DFT results

[PBEsol] Au3Sn (Pm-3m): bulk modulus = 128 GPa
[MACE-MPA-0 (machine-learned potential)] RuPt2NiSi4 (Pm): bulk modulus = 189 GPa
[PBE] SrPbF4 (R-3m): bulk modulus = 66 GPa
[PET-OMat-S (machine-learned potential)] TiNbGeSi3 (C222): bulk modulus = 150 GPa
[PBE] BiRuO3 (R3c): bulk modulus = 141 GPa
[PBE] SbAlAs2 (P3m1): bulk modulus = 42 GPa
[PBEsol] MgZnSSe (P3m1): bulk modulus = 61 GPa
[EAM (force field)] Au4Ag (C2/m): bulk modulus = 154 GPa
[PBEsol] GaInAsN (Pmm2): bulk modulus = 91 GPa
[PBEsol] Al2NP (P3m1): bulk modulus = 117 GPa
[MACE-MPA-0 (machine-learned potential)] GeZr2O6 (C2): bulk modulus = 18 GPa
[SevenNet-0 (machine-learned potential)] LiFeSb (P4/nmm): bulk modulus = 66 GPa